compound	symmetry	case	method	remark	result	experiment
RbMg<sub>2</sub>AsS	I-4m2	-	PET-MAD-S 1.6 (machine-learned potential)	-	volume 30.4 Å³/atom	-
ZrTiSi<sub>4</sub> (001) surface	C2/m	14.4 Å film	r²SCAN	-	surface energy 1.54 J/m2	-
Ru<sub>2</sub>Cu<sub>3</sub>Al<sub>5</sub> (100) surface	C2/m	6.1 Å film	PET-MAD-S 1.6 (machine-learned potential)	-	surface energy 2.30 J/m2	-
Sc6In2CN	Fm-3m	Pb substituting for In, 1 in 8	LDA	-	density of states within about 0.4 eV of the Fermi level 0.380 states/eV per atom	-
wurtzite aluminum arsenide (10-10) surface	-	10.4 Å film	HSE06@PBE	-	computed smallest direct gap 2.364 eV	bulk AlAs (zincblende, F-43m): smallest direct gap 3.14 eV (300 K, transmission)
YRe<sub>2</sub>SiC	Cmcm	-	PBEsol	-	lattice constant a 3.914 Å; lattice constant b 10.79 Å; lattice constant c 7.230 Å; density 10.91 g/cm³; mean distance to the nearest neighbour 2.190 Å; mean distance from Si to its 6 nearest neighbours 2.468 Å	-
schafarzikite-type zinc antimonite	-	Cd-on-Zn substitution (Cd<sub>Zn</sub>), 1 in 4	HSE06	-	computed widest gap near the Fermi level 3.751 eV; computed gap between filled and empty levels 3.751 eV	-
Al<sub>3</sub>NPAs (010) surface	Imm2	7.4 Å film	PBEsol	-	ionization potential 4.74 eV	-
SnSb<sub>2</sub>S<sub>2</sub>Te<sub>2</sub>	R-3m	neutral Te vacancy (V<sub>Te</sub>), 28-atom cell, from the pure elements	PET-OMat-S (machine-learned potential)	-	formation energy -0.14 eV	-
InGaO3	R-3	(0001) surface, 9.4 Å film	LDA	-	electron affinity 5.07 eV	-
Pt4Te3SSe4	-	sheet	PET-MAD-S 1.6 (machine-learned potential)	doubtful: the cell and its end members may not have kept one structure	energy of mixing from PtSSe and PtTeSe as such sheets -3.390 meV/atom	-
Pt<sub>2</sub>SSe<sub>3</sub>	P2/m	two-dimensional structure, 2 layers	PBE+D3(BJ)	-	mean distance to the nearest neighbour 2.462 Å; height between the outermost atoms 17.22 Å; mean spacing of the layers 9.729 Å	-
Ti<sub>2</sub>CN (10-10) surface	R-3m	5.2 Å film	r2SCAN+rVV10	doubtful: it includes the strain energy of another functional's geometry	surface energy 4.04 J/m2	-
Al2PAs	P3m1	(11-20) surface, 7.9 Å film	HSE06@PBE	-	electron affinity 3.56 eV	-
InLiO	P4/mmm	neutral In-on-Li antisite, 24-atom cell, from the pure elements	SevenNet-l3i5 (machine-learned potential)	-	formation energy 1.32 eV	-
Hg<sub>2</sub>ZnTe<sub>3</sub> (010) surface	Imm2	20.6 Å film	HSE06	-	computed smallest direct gap 1.024 eV	-
TaRuO<sub>4</sub> (100) surface	Cmmm	12.8 Å film	PBE	-	density of states within about 0.2 eV of the Fermi level 0.657 states/eV per atom	-
Ru<sub>3</sub>Ga (0001) surface	P6<sub>3</sub>/mmc	8.7 Å film	RPBE	-	computed band gap 0.00 eV	-
fcc titanium	-	substitutional Zn impurity (Zn<sub>Ti</sub>), 1 in 27	PBE	-	lattice constant a 4.097 Å; mean distance from the doped site to its 12 nearest neighbours 2.915 Å; change in volume per atom -0.556 %	-
TiV<sub>4</sub>Si<sub>3</sub> (101) surface	I4/mcm	10.6 Å film	LDA	doubtful: it includes the strain energy of another functional's geometry	surface energy 2.44 J/m2	-
SiGe (0001) surface	P6<sub>3</sub>/mmc	12.8 Å film, hydrogen-capped	PBEsol	-	ionization potential 4.51 eV	-
Ga2Al3As2Sb2P	Cm	-	HSE06	doubtful: it includes the strain energy of another functional's geometry	energy of mixing from Ga2Al3As2Sb3 and Ga2Al3As2P3 in the Cm structure 23.58 meV/atom	-
Ti<sub>3</sub>Co<sub>2</sub>NiSi<sub>2</sub>Ge	Pm	-	vdW-DF-cx	-	density of states within about 0.4 eV of the Fermi level 0.787 states/eV per atom	-
titanium orthosilicate (TiSiO<sub>4</sub>)	Cmmm	-	PBEsol	-	hole mass (harmonic mean over directions) 1.856 m_e	-
Au<sub>2</sub>CuSn<sub>3</sub>	P-31m	Ga-on-Au substitution (Ga<sub>Au</sub>) (site 1 of 3), 25% Ga	PBE	-	lattice constant a 7.632 Å; lattice constant c 5.373 Å; mean distance from the doped site to its 8 nearest neighbours 2.854 Å; change in volume per atom 1.252 %	-
HfOS	P213	(001) surface, 5.6 Å film	CHGNet 0.3.0 (machine-learned potential)	-	surface energy 0.83 J/m2	-
monoclinic CdMgCl4	#12	ultrathin sheet, 2L	PBE+D3(BJ)	-	cleavage energy 0.20 J/m2	-
SiGe<sub>3</sub>O<sub>8</sub>	C2	neutral Ge self-interstitial (Ge<sub>i</sub>), 24-atom cell	HSE06@PBE	-	computed widest gap near the Fermi level 3.762 eV; computed gap between filled and empty levels 3.762 eV	-
La<sub>2</sub>Pd<sub>2</sub>ZnSn	Pc	neutral antisite La on the Zn sublattice (La<sub>Zn</sub>), 24-atom cell	PBEsol	-	mean outward shift of the defect site's first shell of neighbours -0.073 Å; largest shift of a host atom 0.757 Å	-
KNa<sub>2</sub>AsO<sub>4</sub> (100) surface	I-42m	14.3 Å film	r²SCAN	-	ionization potential 6.55 eV	-
HSnPO<sub>3</sub>	Cc	two-dimensional structure, 2 layers	HSE06@PBE	-	computed band gap 4.61 eV	-
HfZrTiN<sub>3</sub>	Imm2	neutral antisite Ti on the Hf sublattice (Ti<sub>Hf</sub>), 30-atom cell	BLYP	-	density of states within about 0.4 eV of the Fermi level 0.414 states/eV per atom	-